compound	space group	functional	elastic constant (C11) [GPa]	elastic constant (C12) [GPa]	elastic constant (C13) [GPa]	elastic constant (C33) [GPa]	elastic constant (C44) [GPa]	elastic constant (C66) [GPa]
MgRh5Zn4	P4/mmm	r2SCAN	249	143	141	246	104	105